DFT results

Formula	Space group	Theory	Fermi-level density of states [per eV per atom]
FeCoB	Pmma	r2SCAN	0.48